DFT results

## Heusler AlCu2Hf (No. 225)
PBEsol results
density of states N(E) averaged over approximately EF ± 0.2 eV: 0.302 states/eV per atom
Fermi-surface average of vF: 7.600 10⁵ m/s
polycrystalline shear modulus in the Voigt-Reuss-Hill approximation: 55.10 GPa
Hill-averaged Young's modulus: 146.9 GPa
elastic modulus C11: 192.6 GPa
elastic modulus C12: 123.9 GPa

## AlIn2P2As (No. 119)
vdW-DF-C09 results
cell volume per atom: 24.9 Å³/atom

## cubic Laves phase Ir2Y
PBEsol results
room-temperature resistivity: 73.4 μΩ-cm

## CsCl-type ZnY
MACE-MPA-0 (machine-learned potential) results
remark: without LO-TO splitting
maximum zone-center phonon frequency (no LO-TO splitting): 131 cm^-1